First-principles data

* a-Al2O3 surface, OH coverage 7.2 nm⁻², etch step *Al + *OH + HCl(g) + H2O(g) → *Al-Cl + H2O(g) + H2O(g) (HCl turning OH into H2O, with H2O as the proton's relay), 1.11 nm² surface cell: r²SCAN+rVV10 (remark: one patch of a glass that a learned potential made; other bonds change too; the surface is metastable, as it has a lower form) product-state length of the new Al-Cl bond 2.14 Å